DFT results

WS2, neutral W-site vacancy (V(W)) in a sheet, 36-atom supercell / PBEsol / valence band maximum below the vacuum level: 5.62 eV
Pb3Sn2SeTe4(100) (space group I4mm), d_slab = 4.5 Å / PBE / valence band maximum below the vacuum level: 4.62 eV
WSeTe (space group P6_3mc), 2D slab, 3 ML / LDA (remark: doubtful) / valence band maximum below the vacuum level: 3.79 eV
MnZnSe2(11-20) (space group P3m1), d_slab = 8.1 Å / PBE / valence band maximum below the vacuum level: 4.98 eV
corundum-type Ga2O3(0001), d_slab = 13.5 Å / rev-vdW-DF2 / valence band maximum below the vacuum level: 7.16 eV
ordered Cd0.5Zn0.5S(11-20) (space group R3m), d_slab = 5.9 Å / HSE06@PBE / valence band maximum below the vacuum level: 6.66 eV
Na2SeO4(010) (space group Fddd), d_slab = 12.9 Å / r²SCAN / valence band maximum below the vacuum level: 7.36 eV
ZrSiC2(11-20) (space group R3m), d_slab = 4.9 Å / r²SCAN / valence band maximum below the vacuum level: 3.62 eV